At the level of a mean-field microkinetic model on rev-vdW-DF2 (worse than guessing on published processes), thermal (plasma-free) ALD of Pt on Pt(111), PtF$_6$ + HCOOH chemistry (doses: 10 Pa for 2 s then 100 Pa for 10 s, with 5 s purges) (remark: this model missed its lab check; by-products leave only because the model's crowding weakens their binding; self-limited growth) shows a net GPC (Pt, 100 °C) of 3.2 atoms/nm².